First-principles data

N-containing SiO₂ on Si(001), Si dangling bond (backed by three Si, a model of the Pb1 centre) near the interface, 0.6 Å into the Si from interface 2 | TASK (remark: one site in one model; shallow levels aren't counted) | thermodynamically stable charge state with the Fermi level at the Si valence band maximum: 0.00 e | equilibrium charge state at E_F = E_C in Si: -1 e